First-principles data

With GFN1-xTB (tight binding), we obtain for Ga3P2As (P3m1) (-2.25% equibiaxial strain in (0001)) a strain-induced change in total energy of 10.93 meV/atom and an average in-plane normal stress (+ tensile, − compressive) of -3.503 GPa.
Calculations on defect stannite Ga2ZnSe4 with DFT (PBEsol) (remark: doubtful) yield a relative permittivity ε_r (electronic contribution, averaged over directions) of 8.200 and a n_avg (long-wavelength limit, mean over directions) of 2.864.
Calculations on SNF (P-421c) (at 2 GPa) with HSE06+D3(BJ) yield a lowest zone-center optical phonon frequency (negative if imaginary) of 60.86 cm-1.
With DFT (r2SCAN), we obtain for Hf2Ta2CN3 (Cmmm) a D(E) averaged from about 0.2 eV below to about 0.2 eV above E_F of 0.290 states/eV per atom.
Calculations on NbRu2Cu (P4/mmm) with hybrid DFT (HSE06) yield a B_0 of 258 GPa.
Calculations on MoTa5 (C2/m) with DFT (r2SCAN) yield a volume per atom of 17.6 Å3/atom.
Calculations on Zr2ScAg (Pmm2) (constrained to the MgScZr2 lattice) with hybrid DFT (HSE06) yield a theoretical band gap of 0.00 eV.
Calculations on γ′-Co4N (+3% (111) biaxial strain, out-of-plane dimension fixed) with AM05 yield a net spin moment of 1.27 μB per atom.